Crystal, Symmetry, System, Theory, Remark, Relative volume variation [%]
ZrNiGe, "P4/nmm, tetragonal", under 15 GPa pressure, DFT-r2SCAN, -, -7.797
In7N3Sb2As2, P1, at 1.5 GPa, DFT-r2SCAN, -, -1.915
HfZrSnSe₆, "P3m1, trigonal", under 1.5 GPa pressure, DFT-PBEsol, -, -2.688
C₁₁H₁₅CuCl₂N₂O₂, "P1, triclinic", under 2 GPa pressure, r2SCAN+D3(BJ), -, -9.316
NiAg₂Mn₂O₆, "R3, rhombohedral", under 6 GPa pressure, DFT-HSE06, -, -4.267
W₂Mo₂CrN₅, "P3m1, trigonal", under 5 GPa pressure, DFT-r2SCAN, -, -1.295
1T-VSe2, P-3m1, at 1 GPa, rVV10, -, -2.461
C2H6N10O2, P-1, at 3 GPa, HSE06+D3, doubtful: two programs disagree under rVV10, -11.68
Ga₂TeS, "P4/mmm, tetragonal", under 1 GPa pressure, DFT-r2SCAN, -, -1.511
RuNi5Cu2, P-6m2, at 2.5 GPa, DFT-r2SCAN, -, -1.194
RbGaHf₂O₆, "P4/mmm, tetragonal", under 2.5 GPa pressure, DFT-r2SCAN, -, -1.503
Sr₂TeSe₂, "I4/mmm, tetragonal", under 3 GPa pressure, DFT-HSE06, -, -7.237